Simulation summary

At the DFT-r2SCAN level, the (101) facet of VMo₂B₂ in P4/mbm (t_film = 5.5 Å) shows a surface energy σ of 3.65 J/m2.
According to DFT-PBEsol, the (001) facet of Nb₄SnSe₈ in F4̄3m (t_film = 5.3 Å) has a surface energy σ of 0.41 J/m2.
According to DFT-r2SCAN, the (001) facet of LaAu in Pnma (t_film = 8.9 Å) has a surface energy σ of 1.03 J/m2.
At the DFT-r2SCAN level, the (001) surface of InNiO3 in Pnma (5.1 Å film) shows a surface energy σ of 1.37 J/m2.
At the DFT-PBEsol level, the (110) facet of Cs₂ScAgF₆ in Fm3̄m (t_film = 9.5 Å) shows a surface energy σ of 0.31 J/m2.
At the r²SCAN+SOC level, the (010) facet of Sc₅HfZn₆ in Cmmm (t_film = 14.0 Å) (remark: doubtful: it includes the strain energy of another functional's geometry) shows a surface energy σ of 1.48 J/m2.
According to MACE-MPA-0 (machine-learned potential), the (100) facet of Ba₂Sc₂Sb₂P in I4/mmm (t_film = 4.9 Å) has a surface energy σ of 0.53 J/m2.
According to DFT-PBEsol, the (101) surface of BaCo2N2 in I4/mcm (7.5 Å film) has a surface energy σ of 1.19 J/m2.